Calculated properties

(001)-oriented palladium monosilicide surface in No. 59, 20.0 Å film / LDA+SOC / DOS within ~0.2 eV of E_F 0.202 states/eV per atom
zinc-blende ZnSe in F-43m, (110) surface, 8.0 Å film / PET-OMat-S (machine-learned potential) / surface energy σ 0.30 J/m^2 [measured: surface energy 0.6 J/m² ((110) face, fracture energy, fracture experiments)]
Ir2MgSi in No. 225 / r²SCAN / unit-cell parameter a 5.981 Å
beta-manganese dioxide, neutral V_Mn, 24-atom cell / GGA-PBEsol / average outward movement of the atoms coordinating the defect site 0.126 Å / largest host-atom relaxation distance 0.178 Å
SnSi2Ge3 in No. 156, Al_Si (site 2 of 2), 1 in 8 / PW91 / DOS within ~0.4 eV of E_F 0.116 states/eV per atom
SnTiS2Se2 in No. 10, Nb_Sn, 1 in 4 / PBE+D3(BJ) / substitutional energy -1.86 eV
Mn3MgLi2O8 in No. 166, neutral Mg_Mn, 56-atom cell / GGA-PBE / average outward movement of the atoms coordinating the defect site 0.143 Å / largest host-atom relaxation distance 0.163 Å
nickel / AM05 / total magnetic moment per atom 0.63 μ_B/atom [measured: saturation moment per atom 0.616 μB (fcc, ground state, T = 0)]
In2SSe2 in No. 8 / PBE+D3(BJ) / formation energy -0.55 eV per atom
ordered Sc0.6Al0.4N in No. 71 / PET-MAD-S 1.6 (machine-learned potential) / volume 10.1 Å3/atom
Ag3Ca3AsP2 in No. 143, neutral V_P (next to 3 Ag and 6 Ca), 27-atom cell / HSE (remark: doubtful) / net magnetic moment of the simulation cell (spin only) 1 Bohr magnetons
Zn5SeTe4 in R3m / r²SCAN / directionally averaged hole effective mass (harmonic mean) 0.245 m0
TiMoN2 in Pmm2, neutral Mo-on-Ti antisite, 32-atom cell / GGA-PBEsol / DOS within ~0.4 eV of E_F 0.195 states/eV per atom
tantalum pentoxide in No. 65, P_O (site 3 of 3), 10% P / GGA-PBE / unit-cell parameter a 3.743 Å / unit cell dimension b 14.96 Å / lattice parameter c 3.855 Å / average of the 2 shortest interatomic distances from the doping site 2.430 Å / volume change per atom 8.787 %
(100)-oriented alpha-cadmium sulfate surface in No. 31, 13.0 Å film / HSE06@PBE / EA 4.12 eV
ordered Cd0.5Zn0.5In2O4 in No. 119 / PBE0 / computed largest gap near E_F 3.471 eV / computed HOMO-LUMO gap 3.471 eV